DFT results

Calculations on Cd on C's site in 3C-SiC (F-43m) (charge +1, 3 unpaired electrons, no free-carrier scattering) with HSE06 (partly with r2SCAN force constants) + T-matrix and Boltzmann transport (remark: the same calculation in r2SCAN missed its lab check on dopants that give free carriers; the defect's scattering is probably a little low; leaves out scattering by the defect's spin or reorientation; may not be converged in the phonon mesh; from a small supercell, whose images affect the defect strongly) yield a lattice thermal conductivity at 300 K (1e17 defects/cm³) of 538 W/(m K), a lattice thermal conductivity at 300 K (1e18 defects/cm³) of 521 W/(m K), a lattice thermal conductivity at 300 K (1e19 defects/cm³) of 421 W/(m K) and a lattice thermal conductivity at 300 K (1e20 defects/cm³) of 185 W/(m K).

With r2SCAN+rVV10, we obtain for a polar o-phase (Pca21) HfO2 (101) film with 8 layers of metal ions and vacuum on both sides (c-axis polarization, 36 Å² cell, 2 H2O added to each surface, 1 H⁺ relocated from the positively poled to the negatively poled surface) (remark: not checked against measurements) a change from the bulk in the spacing between cation layers 7 and 8 (counted from the polarization's positive face) of -2.5 %.